m-HfO$_2$, La–W defect pair (LaHf–WHf), charge +2, spin 1/2, about C1 symmetry, nucleus: Hf with 7 O at 2.00 to 2.57 Å, 2.19 Å from the atom with the most spin
functional: DD-PBE0 on HSE06 geometries
remark: the isotropic part lacks core polarization
isotropic hyperfine coupling constant of ¹⁷⁷Hf: -25.2 MHz
¹⁷⁷Hf anisotropic hyperfine parameter b (A∥ = a + 2b): 0.94 MHz